Computed values

Compound; Space group; System; Theory; DOS within ~0.2 eV of EF [states/eV per atom]
LaPb2PtSi; I4mm, #107; uniaxial strain ∥ [110]: -1.2%; OFR2; 0.311